r²SCAN predicts that amorphous In-Zn-O (In:Zn = 1:2) containing one interstitial O2 molecule (in the configuration beside a void that for defect charge 0 is triplet-state O2, one oxygen atom having a 2.62 Å bond to indium and the other no bond to a metal) (remark: a learned potential made the glass; not checked against measurements, and a related check on crystals missed; one site in one model) has an effective Hubbard correlation energy U of the defect of 0.31 eV.

HISS predicts that interstitial oxygen in amorphous indium gallium zinc oxide (In:Ga:Zn = 2:3:1) (at a site where it rests at charge 0 as a peroxide ion, with O bonded to Ga at 1.95 Å, In at 2.11 Å, and O bonded to Ga at 2.09 Å, In at 2.17 Å, In at 2.27 Å) (remark: a learned potential made the glass; not checked against measurements, and a related check on crystals missed; a single hole may be bound too weakly; one site in one model; a lower form of another sort isn't counted) has an effective Hubbard correlation energy U of the defect of -1.62 eV.

DD-PBE0 predicts that O_i in a-InGaZnO4 (at a site where it rests at charge 0 as a peroxide ion, with O bonded to Ga at 1.86 Å, and O bonded to Zn at 2.01 Å, In at 2.15 Å) (remark: a learned potential made the glass; not checked against measurements, and a related check on crystals missed; a single hole may be bound too weakly; one site in one model) has an effective Hubbard correlation energy U of the defect of -0.89 eV.

HSE gives a Si vacancy near the interface of SiO2 on 4H-SiC(11-20) (distance to interface 2: 3.8 Å, within 4H-SiC, site coordination: 4 C) (remark: one site in one model; the defect moves or rebonds away from this site; this method missed its lab check) a Hubbard U of the defect level, U_eff, with q = +1 as the middle charge state of 0.78 eV, a Hubbard U of the defect level, U_eff, with q = 0 as the middle charge state of 0.03 eV and a Hubbard U of the defect level, U_eff, with q = -1 as the middle charge state of 0.23 eV.

DD-PBE0 gives N on O's site in amorphous In-Ga-Zn oxide (In:Ga:Zn = 3:1:1) (at an O site originally bonded to In at 2.03 Å, In at 2.06 Å, In at 2.09 Å) (remark: a learned potential made the glass; not checked against measurements, and a related check on crystals missed; a single hole may be bound too weakly; one site in one model) an effective Hubbard correlation energy U of the defect of -0.14 eV.

r²SCAN gives interstitial-type H defect near the boundary of non-crystalline HfO2 on non-crystalline Al2O3 (d = 1.4 Å from interface 2 into a-Al2O3, bonding: 1 O (q = +1), 2 Hf (q = -1)) (remark: one site in one model; the H stays a proton, with its electrons on the stack's own atoms; not converged with the cell's size; its depth differs with its charge; the same calculation in HSE06 missed its lab check) a Hubbard U of the defect level, U_eff, with q = 0 as the middle charge state of -2.68 eV.

HSE gives self-trapped holes (a peroxide at charge +2) in amorphous In-Ga oxide (In:Ga = 2:1) (on atoms within a few Å of an O site at the top of the valence band, originally bonded to Ga at 1.88 Å, In at 2.09 Å, In at 2.55 Å) (remark: a learned potential made the glass; not checked against measurements, and a related check on crystals missed; a single hole may be bound too weakly; one site in one model) an effective Hubbard correlation energy U of the defect of -0.72 eV.

HISS gives a defect of charge +2 consisting of holes self-trapped as a peroxide in an amorphous oxide of indium, gallium and zinc in the atomic ratio 3:2:1 (on atoms within a few Å of an O site at the top of the valence band, originally bonded to Ga at 1.96 Å, Zn at 1.97 Å, Zn at 2.04 Å, In at 2.32 Å) (remark: a learned potential made the glass; not checked against measurements, and a related check on crystals missed; a single hole may be bound too weakly; one site in one model) an effective Hubbard correlation energy U of the defect of -0.53 eV.

HSE06 (relaxed in HSE06) gives amorphous Ga-Zn-O (Ga:Zn = 2:1) containing one interstitial O2 molecule (at a site beside a void where it rests at charge 0 as a triplet O2 molecule, with O bonded to Zn at 2.34 Å, Zn at 2.48 Å, and O bonded to Zn at 2.37 Å) (remark: a learned potential made the glass; not checked against measurements, and a related check on crystals missed; one site in one model; includes a lasting rearrangement of the glass) an effective Hubbard correlation energy U of the defect of 0.79 eV.

HSE06 (relaxed in HSE06) gives a defect of charge +2 consisting of holes self-trapped as a peroxide in an amorphous oxide of indium, gallium and zinc in the atomic ratio 5:1:3 (on atoms up to a few Å from an O site at the VB top, whose original bonds measured 1.89 Å to Zn and 2.07, 2.24 and 2.24 Å to In) (remark: a learned potential made the glass; not checked against measurements, and a related check on crystals missed; one site in one model; the glass itself moved as HSE06 relaxed it) an effective Hubbard correlation energy U of the defect of -0.08 eV.

HISS gives interstitial-type H defect near the boundary of non-crystalline Al2O3 on non-crystalline InGa3Zn2O8 (d = 5.7 Å from interface 2 into a-Al2O3, bonding: 1 O (q = +1), 2 Al (q = -1)) (remark: one site in one model; its depth differs with its charge; the same calculation in HSE06 missed its lab check) a Hubbard U of the defect level, U_eff, with q = 0 as the middle charge state of -3.50 eV.

HISS predicts that a near-interface dangling-bond defect on a Si atom bonded to three O atoms, in SiO2 on (110) silicon (model 2) (distance from interface 1 into the amorphous SiO2: 3.5 Å) (remark: one site in one model; not converged with the cell's size; the same calculation in HSE06 missed its lab check) has a Hubbard U of the defect level, U_eff, with q = 0 as the middle charge state of 1.48 eV.

HISS gives an O vacancy near the interface of Al2O3 on 4H-SiC(0001) (1.8 Å into the amorphous Al2O3 from interface 2, the C face, (000-1), of 4H-SiC against Al2O3, at a site bonded to 3 Al) (remark: one site in one model; not converged with the cell's size; the same calculation in HSE06 missed its lab check) a Hubbard U of the defect level, U_eff, with q = -1 as the middle charge state of 0.59 eV.

DD-PBE0 gives interstitial oxygen in amorphous indium gallium zinc oxide (In:Ga:Zn = 2:1:3) (at a site where it rests at charge 0 as a peroxide ion, with O bonded to In at 2.16 Å, In at 2.25 Å, In at 2.29 Å, and O bonded to Zn at 2.07 Å, Zn at 2.10 Å) (remark: a learned potential made the glass; not checked against measurements, and a related check on crystals missed; a single hole may be bound too weakly; one site in one model; includes a lasting rearrangement of the glass; a lower form of another sort isn't counted) an effective Hubbard correlation energy U of the defect of -0.94 eV.

HSE gives an interstitial O2 molecule in amorphous Ga2O3 (at a site beside a void where it rests at charge 0 as a triplet O2 molecule, with O bonded to no metal, and O bonded to no metal) (remark: a learned potential made the glass; not checked against measurements, and a related check on crystals missed; one site in one model) an effective Hubbard correlation energy U of the defect of -0.63 eV.

HSE06 (relaxed in HSE06) gives the peroxide state of self-trapped holes (charge +2) in amorphous In-Zn oxide with cation ratio In:Zn = 1:5 (arithmetic mean over sites at the VB maximum) (remark: a learned potential made the glass; not checked against measurements, and a related check on crystals missed) an effective Hubbard correlation energy U of the defect of -0.52 eV.

TASK gives interstitial H near the interface of monoclinic HfO2(001) on amorphous SiO2 (0.5 Å into the amorphous SiO2 from interface 2, bonded to 1 O at charge +1, bonded to 2 Hf at charge -1) (remark: one site in one model; the H stays a proton, with its electrons on the stack's own atoms; the same calculation in HSE06 missed its lab check) a Hubbard U of the defect level, U_eff, with q = 0 as the middle charge state of -2.06 eV.

HSE06+D3(BJ) gives an undercoordinated O with one Hf neighbor near the interface of amorphous HfO2 on monolayer WS2 (distance from interface 1 into the amorphous HfO2: 2.0 Å) (remark: one site in one model; this method missed its lab check) a Hubbard U of the defect level, U_eff, with q = 0 as the middle charge state of -0.07 eV.

HISS gives amorphous Ga-Zn-O (Ga:Zn = 5:1) containing one interstitial O2 molecule (void-adjacent site where it sits as triplet O2 in charge state 0, neither O bonded to a metal) (remark: a learned potential made the glass; not checked against measurements, and a related check on crystals missed; one site in one model) an effective Hubbard correlation energy U of the defect of 0.24 eV.

r²SCAN predicts that interstitial H near the interface of amorphous ZrO2 on amorphous SiO2 (0.8 Å into the amorphous SiO2 from interface 1, bonded to 1 O at charge +1, bonded to 1 Zr at charge -1) (remark: one site in one model; includes a wider rearrangement of the stack; the H stays a proton, with its electrons on the stack's own atoms; not converged with the cell's size; its depth differs with its charge; the same calculation in HSE06 missed its lab check) has a Hubbard U of the defect level, U_eff, with q = 0 as the middle charge state of -1.79 eV.

HSE predicts that N on O's site in amorphous In-Ga-Zn oxide (In:Ga:Zn = 1:1:4) (at an O site originally bonded to Ga at 1.84 Å, Ga at 1.88 Å, Zn at 2.02 Å, Zn at 2.25 Å) (remark: a learned potential made the glass; not checked against measurements, and a related check on crystals missed; a single hole may be bound too weakly; one site in one model; includes a lasting rearrangement of the glass) has an effective Hubbard correlation energy U of the defect of -0.61 eV.

r²SCAN predicts that an N-Si2Ga dangling bond near the polar Al0.25Ga0.75N/Si3N4 interfaces (1.1 Å into the amorphous Si3N4 from interface 1, the metal face, (0001), of Al0.25Ga0.75N against Si3N4) (remark: one site in one model; the same calculation in HSE06 missed its lab check) has a Hubbard U of the defect level, U_eff, with q = 0 as the middle charge state of 0.62 eV.

HSE gives amorphous In-Ga-O (In:Ga = 3:1) containing one interstitial O2 molecule (void-adjacent site where it sits as triplet O2 in charge state 0, neither O bonded to a metal) (remark: a learned potential made the glass; not checked against measurements, and a related check on crystals missed; one site in one model) an effective Hubbard correlation energy U of the defect of 0.10 eV.

r²SCAN predicts that an interstitial O2 molecule in amorphous In-Ga-Zn oxide (In:Ga:Zn = 1:3:6) (at a site beside a void where it rests at charge 0 as a triplet O2 molecule, with O bonded to Zn at 2.32 Å, and O bonded to no metal) (remark: a learned potential made the glass; not checked against measurements, and a related check on crystals missed; one site in one model; includes a lasting rearrangement of the glass) has an effective Hubbard correlation energy U of the defect of 0.32 eV.

HISS predicts that near-interface trivalent silicon (two Si back bonds, one O back bond), HfO2/SiO2 bilayer on Si(001) (d = 0.5 Å into Si, interface 4: lower Si(001)/SiO2) (remark: one site in one model; the same calculation in HSE06 failed its lab check) has a Hubbard U of the defect level, U_eff, with q = 0 as the middle charge state of 1.10 eV.

HSE predicts that the N-for-O substitution in amorphous In-Ga oxide with 1 In to every 2 Ga (threefold O site in the pristine host, with Ga at 1.78 Å and In at 2.05 and 2.12 Å) (remark: a learned potential made the glass; not checked against measurements, and a related check on crystals missed; a single hole may be bound too weakly; one site in one model; includes a lasting rearrangement of the glass) has an effective Hubbard correlation energy U of the defect of 1.65 eV.

r²SCAN predicts that interstitial oxygen in amorphous indium gallium zinc oxide (In:Ga:Zn = 4:1:1) (at a site where it relaxes in charge state 0 to a peroxide ion, with O–In bonds of 2.22, 2.30 and 2.30 Å on one O and 2.16 and 2.17 Å on the other) (remark: a learned potential made the glass; not checked against measurements, and a related check on crystals missed; a single hole may be bound too weakly; one site in one model; includes a lasting rearrangement of the glass) has an effective Hubbard correlation energy U of the defect of -0.62 eV.

DD-PBE0 predicts that interstitial O in amorphous In2O3 (at a site where it rests at charge 0 as a peroxide ion, with O bonded to In at 2.22 Å, In at 2.28 Å, In at 2.34 Å, and O bonded to In at 2.15 Å, In at 2.51 Å) (remark: a learned potential made the glass; not checked against measurements, and a related check on crystals missed; a single hole may be bound too weakly; one site in one model) has an effective Hubbard correlation energy U of the defect of -0.50 eV.

HISS predicts that missing O atom near the interface of an Al2O3 film on Si(001) (in amorphous Al2O3, 4.3 Å from interface 1 (Al2O3 on the top Si(001) surface), site bonded to 3 Al) (remark: one site in one model; includes a wider rearrangement of the stack; not converged with the cell's size; an unsure charge correction; a lower structure may be missing; the same calculation in HSE06 missed its lab check) has a Hubbard U of the defect level, U_eff, with q = +1 as the middle charge state of -1.05 eV.

r²SCAN predicts that interstitial-type H defect near the boundary of non-crystalline Al2O3 on non-crystalline InGaZn4O7 (d = 1.2 Å from interface 1 into a-InGaZn4O7, bonding: 1 O (q = +1), 1 In (q = -1)) (remark: one site in one model; its depth differs with its charge; the same calculation in HSE06 missed its lab check) has a Hubbard U of the defect level, U_eff, with q = 0 as the middle charge state of -3.13 eV.

HSE06 (relaxed in HSE06) predicts that the O-site N dopant in amorphous InGaZnO (In/Ga/Zn = 2/1/1) (at an O site with original Zn–O bonds of 1.91 and 1.95 Å and In–O bonds of 2.18 and 2.28 Å) (remark: a learned potential made the glass; not checked against measurements, and a related check on crystals missed; one site in one model) has an effective Hubbard correlation energy U of the defect of 0.23 eV.

TASK predicts that an N vacancy near the pseudomorphic Al0.25Ga0.75N/GaN(0001) interface (interface 1: Ga-polar GaN(0001) against Al0.25Ga0.75N, site 1.6 Å into GaN with 4 Ga neighbours) (remark: one site in one model; the same calculation in HSE06 missed its lab check) has a Hubbard U of the defect level, U_eff, with q = +2 as the middle charge state of -0.17 eV, a Hubbard U of the defect level, U_eff, with q = +1 as the middle charge state of 2.79 eV and a Hubbard U of the defect level, U_eff, with q = 0 as the middle charge state of 0.04 eV.